DFT results

- Pd4MnTiHf6 in #107: AM05 (remark: not the ground state) net magnetic moment μ 0.23 μ_B/atom
- YFeF6 in C2/m: PBEsol net magnetic moment μ 0.62 μ_B/atom
- Co in #191, (0001) slab, 6.4 Å film: optPBE-vdW net magnetic moment μ 1.71 μ_B/atom
- Cs2NaTiCl6 in Fm-3m, (110) surface, 14.6 Å film: HSE06 net magnetic moment μ 0.10 μ_B/atom
- MoNbTaZrS8 in #25: optB86b-vdW (remark: doubtful: a missing or small moment may come from starting with too little spin, or none) net magnetic moment μ 0.00 μ_B/atom
- Mg13Mn in C2/m, (100) surface, 12.3 Å film: r2SCAN (remark: not the ground state) net magnetic moment μ 0.29 μ_B/atom
- NiSrBaF6 in #156: HSE06 net magnetic moment μ 0.22 μ_B/atom
- FeCoPt4Ni4 in P4mm, (110) surface, 7.5 Å film: r2SCAN net magnetic moment μ 1.02 μ_B/atom